Simulation summary

Task: estimate the DFT (r2SCAN) result for a Ga atom (bonded to 4 O; 3.59 Å from the defect) at interstitial H (charge -1; as H on metal; nearest metals Zn at 1.7 Å, In at 1.9 Å, Ga at 2.9 Å, In at 3.1 Å and Ga at 3.5 Å) in amorphous InGaZnO₄ cooled from the melt at 270 K/ps (remark: such values missed their lab check; a learned potential made the glass; usually not the lowest form at this charge; includes a lasting rearrangement of the glass; the sign means little, as η is near 1).
Answer: ⁷¹Ga NMR quadrupolar coupling parameter C_Q -12.8 MHz and η_Q 0.98